ScTaO4 [C2/c], -3.6% biaxial strain in the (001) plane
functional: HSE
calculated minimum direct energy gap: 5.501 eV
strain-induced change in total energy: 23.77 meV/atom
average of the two in-plane principal stresses (tension taken as positive): -10.40 GPa

Ag3NbSe4 [P-43m]
functional: HSE
calculated minimum direct energy gap: 2.603 eV